DFT-r2SCAN predicts that interstitial H in amorphous In-Zn oxide (In:Zn = 5:1) (charge -1, as a hydroxyl whose O is bonded to Zn at 2.01 Å, In at 2.12 Å, with the next O 2.2 Å from H) (remark: a learned potential made the glass; this method's wavenumbers just missed their lab check) has a harmonic ν(O-H) of 3625 cm^-1, an O–H bond length of 0.971 Å and a QB(H) of 0.57 e.

DFT-r2SCAN gives H_i defect in amorphous In-Ga oxide, cation ratio In:Ga = 1:5 (-1 charge state, OH with O bonded to Ga×2 (1.88/1.95 Å), d(H···O) = 1.58 Å to the next O) (remark: a learned potential made the glass; this method's wavenumbers just missed their lab check) a harmonic ν(O-H) of 2928 cm^-1, an O–H bond length of 1.004 Å and a QB(H) of 0.62 e.

DFT-r2SCAN gives interstitial H in amorphous In-Ga-Zn oxide (In:Ga:Zn = 2:2:1) (charge +1, as a hydroxyl whose O is bonded to Ga at 2.02 Å, Zn at 2.07 Å, In at 2.48 Å, with the next O 2.12 Å from H) (remark: a learned potential made the glass; this method's wavenumbers just missed their lab check) a harmonic ν(O-H) of 3488 cm^-1, an O–H bond length of 0.979 Å and a QB(H) of 0.59 e.

DFT-r2SCAN gives H_i defect in amorphous In-Ga oxide, cation ratio In:Ga = 1:1 (charge -1, H bonded to an O whose neighbours are Ga at 1.94 Å, In at 2.32 Å, In at 2.59 Å, next O at 2.24 Å from the H) (remark: a learned potential made the glass; this method's wavenumbers just missed their lab check) a harmonic ν(O-H) of 3682 cm^-1, an O–H bond length of 0.970 Å and a QB(H) of 0.57 e.

DFT-r2SCAN predicts that hydrogen interstitial (H_i) in low-density amorphous InGaZnO4, density 5.24 g/cc (+1 charge state, OH with O bonded to In×2 (2.02/2.12 Å), d(H···O) = 1.6 Å to the next O) (remark: a learned potential made the glass; this method's wavenumbers just missed their lab check) has a harmonic ν(O-H) of 3046 cm^-1, an O–H bond length of 0.996 Å and a QB(H) of 0.62 e.

DFT-r2SCAN gives interstitial H in amorphous In-Ga-Zn oxide (In:Ga:Zn = 1:3:2) (charge -1, as a hydroxyl whose O is bonded to Zn at 1.99 Å, Zn at 2.01 Å, with the next O 2.18 Å from H) (remark: a learned potential made the glass; this method's wavenumbers just missed their lab check) a harmonic ν(O-H) of 3687 cm^-1, an O–H bond length of 0.969 Å and a QB(H) of 0.57 e.

DFT-r2SCAN gives interstitial H in amorphous In-Ga-Zn-O with an In:Ga:Zn atomic ratio of 1:1:4 (charge -1, H bonded to an O whose neighbours are Ga at 1.87 Å, Zn at 2.10 Å, Zn at 2.25 Å, next O at 1.82 Å from the H) (remark: a learned potential made the glass; this method's wavenumbers just missed their lab check) a harmonic ν(O-H) of 3301 cm^-1, an O–H bond length of 0.986 Å and a QB(H) of 0.62 e.

DFT-r2SCAN gives interstitial H in amorphous In-Ga-Zn oxide (In:Ga:Zn = 4:2:3) (charge +1, as a hydroxyl whose O is bonded to In at 2.17 Å, In at 2.23 Å, with the next O 1.84 Å from H) (remark: a learned potential made the glass; this method's wavenumbers just missed their lab check) a harmonic ν(O-H) of 3336 cm^-1, an O–H bond length of 0.985 Å and a QB(H) of 0.60 e.